DFT results

| crystal | symmetry | case | theory | remark | result |
|---|---|---|---|---|---|
| LaAu2 | P6/mmm | r2SCAN structure | HSE06 + Boltzmann transport with a constant mean free path | the same calculation in r2SCAN missed its lab check; the lattice has imaginary phonons at 295 K in one or more functionals | apparent carrier density from the size of the mean Hall coefficient at 295 K 8.38 ×10²² cm⁻³; Hall mobility at 295 K per nm of mean free path 0.599 cm²/(V s) |
| La2PI2 | P-3m1 | r2SCAN structure | r²SCAN + SOC + Boltzmann transport with a constant mean free path | the same calculation in r2SCAN missed its lab check; without dispersion, so weakly bound layers or chains may lie too far apart; so anisotropic that a polycrystal's value can lie far from the mean; numerically unsure, as it hardly conducts in one direction | apparent carrier density from the size of the mean Hall coefficient at 295 K 0.890 ×10²² cm⁻³ |
| orthorhombic palladium monogermanide | - | at the r2SCAN equilibrium geometry, lattice constants ordered b < a < c | r²SCAN + SOC + Boltzmann transport with a constant mean free path | the same calculation in r2SCAN missed its lab check | apparent carrier density from the size of the mean Hall coefficient at 295 K 5.29 ×10²² cm⁻³; Hall mobility at 295 K per nm of mean free path 0.769 cm²/(V s) |
| antiperovskite Ti3InC | Pm-3m | r2SCAN structure | HSE06 + Boltzmann transport with a constant mean free path | the same calculation in r2SCAN missed its lab check | apparent carrier density from the size of the mean Hall coefficient at 295 K 2.62 ×10²² cm⁻³; Hall mobility at 295 K per nm of mean free path 1.41 cm²/(V s) |
| Sn₃CuZr₅ | P6₃/mcm | at the r2SCAN equilibrium geometry | r²SCAN + SOC + Boltzmann transport with a constant mean free path | the same calculation in r2SCAN missed its lab check; may not be converged; so anisotropic that a polycrystal's value can lie far from the mean | apparent carrier density from the size of the mean Hall coefficient at 295 K 2.50 ×10²² cm⁻³; Hall mobility at 295 K per nm of mean free path 1.20 cm²/(V s) |
| LaRhSn | P-62m | r2SCAN structure | HSE06 + Boltzmann transport with a constant mean free path | the same calculation in r2SCAN missed its lab check | apparent carrier density from the size of the mean Hall coefficient at 295 K 3.05 ×10²² cm⁻³; Hall mobility at 295 K per nm of mean free path 1.02 cm²/(V s) |
| monoclinic cobalt monogermanide | - | r²SCAN geometry, b < c < a setting | HSE06 + Boltzmann transport with a constant mean free path | the same calculation in r2SCAN missed its lab check; so anisotropic that a polycrystal's value can lie far from the mean | apparent carrier density from the size of the mean Hall coefficient at 295 K 23.1 ×10²² cm⁻³; Hall mobility at 295 K per nm of mean free path 0.221 cm²/(V s) |
| ThCr2Si2-type BaRu2As2 | I4/mmm | r2SCAN structure | r²SCAN + Boltzmann transport with a constant mean free path | this method missed its lab check | apparent carrier density from the size of the mean Hall coefficient at 295 K 2.24 ×10²² cm⁻³; Hall mobility at 295 K per nm of mean free path 1.03 cm²/(V s) |
| NiZr₃O | Cmcm | r²SCAN meta-GGA geometry, axes labelled b, c, a from longest to shortest | r²SCAN + SOC + Boltzmann transport with a constant mean free path | the same calculation in r2SCAN missed its lab check | apparent carrier density from the size of the mean Hall coefficient at 295 K 3.91 ×10²² cm⁻³; Hall mobility at 295 K per nm of mean free path 1.01 cm²/(V s) |
| Pt5Al3 | Pbam | r2SCAN structure, axes c < a < b | r²SCAN + SOC + Boltzmann transport with a constant mean free path | the same calculation in r2SCAN missed its lab check | apparent carrier density from the size of the mean Hall coefficient at 295 K 1.20 ×10²² cm⁻³; Hall mobility at 295 K per nm of mean free path 2.49 cm²/(V s) |
| Be₂Hf | P6/mmm | at the r2SCAN equilibrium geometry | PBEsol + Boltzmann transport with a constant mean free path | the same calculation in r2SCAN missed its lab check; the lattice has imaginary phonons at 295 K in one or more functionals | apparent carrier density from the size of the mean Hall coefficient at 295 K 4.50 ×10²² cm⁻³; Hall mobility at 295 K per nm of mean free path 1.51 cm²/(V s) |
| OsHfGe | P6̄2m | at the r2SCAN equilibrium geometry | HSE06 + Boltzmann transport with a constant mean free path | the same calculation in r2SCAN missed its lab check; so anisotropic that a polycrystal's value can lie far from the mean | apparent carrier density from the size of the mean Hall coefficient at 295 K 0.633 ×10²² cm⁻³; Hall mobility at 295 K per nm of mean free path 5.95 cm²/(V s) |
| platinum dibismuthide (PtBi₂) | P31m | at the r2SCAN equilibrium geometry | PBEsol + Boltzmann transport with a constant mean free path | the same calculation in r2SCAN missed its lab check; without dispersion, so weakly bound layers or chains may lie too far apart | apparent carrier density from the size of the mean Hall coefficient at 295 K 0.856 ×10²² cm⁻³; Hall mobility at 295 K per nm of mean free path 2.47 cm²/(V s) |
| NiZr₂P₂ | P6₃/mmc | at the r2SCAN equilibrium geometry | r²SCAN + SOC + Boltzmann transport with a constant mean free path | the same calculation in r2SCAN missed its lab check | apparent carrier density from the size of the mean Hall coefficient at 295 K 0.419 ×10²² cm⁻³; Hall mobility at 295 K per nm of mean free path 3.31 cm²/(V s) |
| AuHf₂ | I4/mmm | at the r2SCAN equilibrium geometry | PBEsol + Boltzmann transport with a constant mean free path | the same calculation in r2SCAN missed its lab check | apparent carrier density from the size of the mean Hall coefficient at 295 K 1.23 ×10²² cm⁻³; Hall mobility at 295 K per nm of mean free path 2.47 cm²/(V s) |
| Al₂Zn₂La | I4/mmm | at the r2SCAN equilibrium geometry | LAK + Boltzmann transport with a constant mean free path | the same calculation in r2SCAN missed its lab check | apparent carrier density from the size of the mean Hall coefficient at 295 K 1.10 ×10²² cm⁻³; Hall mobility at 295 K per nm of mean free path 3.28 cm²/(V s) |
| GaAu | Pnma | at the r2SCAN equilibrium geometry, lattice constants ordered b < a < c | r²SCAN + Boltzmann transport with a constant mean free path | this method missed its lab check; the bands' parts of the mean Hall coefficient nearly cancel, so unequal scattering could change even its sign; so anisotropic that a polycrystal's value can lie far from the mean | apparent carrier density from the size of the mean Hall coefficient at 295 K 31.7 ×10²² cm⁻³; Hall mobility at 295 K per nm of mean free path 0.149 cm²/(V s) |
| CuLa₂Ge₆ | Amm2 | at the r2SCAN equilibrium geometry, lattice constants ordered b < a < c | PBEsol + Boltzmann transport with a constant mean free path | the same calculation in r2SCAN missed its lab check; so anisotropic that a polycrystal's value can lie far from the mean | apparent carrier density from the size of the mean Hall coefficient at 295 K 0.665 ×10²² cm⁻³; Hall mobility at 295 K per nm of mean free path 3.71 cm²/(V s) |
| PtLi₂ | P6/mmm | at the r2SCAN equilibrium geometry | PBEsol + Boltzmann transport with a constant mean free path | the same calculation in r2SCAN missed its lab check; the lattice has imaginary phonons at 295 K in one or more functionals; so anisotropic that a polycrystal's value can lie far from the mean | apparent carrier density from the size of the mean Hall coefficient at 295 K 2.17 ×10²² cm⁻³; Hall mobility at 295 K per nm of mean free path 2.18 cm²/(V s) |
| Ta₃PbS₆ | P6₃/mcm | at the r2SCAN equilibrium geometry | PBEsol + Boltzmann transport with a constant mean free path | the same calculation in r2SCAN missed its lab check; so anisotropic that a polycrystal's value can lie far from the mean | apparent carrier density from the size of the mean Hall coefficient at 295 K 0.554 ×10²² cm⁻³; Hall mobility at 295 K per nm of mean free path 2.95 cm²/(V s) |
| PuNi3-type Ir₃Y | - | at the r2SCAN equilibrium geometry | r²SCAN + Boltzmann transport with a constant mean free path | this method missed its lab check; the bands' parts of the mean Hall coefficient nearly cancel, so unequal scattering could change even its sign | apparent carrier density from the size of the mean Hall coefficient at 295 K 7.68 ×10²² cm⁻³; Hall mobility at 295 K per nm of mean free path 0.563 cm²/(V s) |
| BiCu | Pmma | at the r2SCAN equilibrium geometry, lattice constants ordered b < a < c | r²SCAN + SOC + Boltzmann transport with a constant mean free path | the same calculation in r2SCAN missed its lab check; without dispersion, so weakly bound layers or chains may lie too far apart; so anisotropic that a polycrystal's value can lie far from the mean | apparent carrier density from the size of the mean Hall coefficient at 295 K 1.90 ×10²² cm⁻³; Hall mobility at 295 K per nm of mean free path 1.23 cm²/(V s) |
| NiTiAs | Pnma | at the r2SCAN equilibrium geometry, lattice constants ordered b < a < c | HSE06 + Boltzmann transport with a constant mean free path | the same calculation in r2SCAN missed its lab check | apparent carrier density from the size of the mean Hall coefficient at 295 K 1.78 ×10²² cm⁻³; Hall mobility at 295 K per nm of mean free path 1.54 cm²/(V s) |
| InMgLi₂ | Fm3̄m | at the r2SCAN equilibrium geometry | PBEsol + Boltzmann transport with a constant mean free path | the same calculation in r2SCAN missed its lab check | apparent carrier density from the size of the mean Hall coefficient at 295 K 6.42 ×10²² cm⁻³; Hall mobility at 295 K per nm of mean free path 0.855 cm²/(V s) |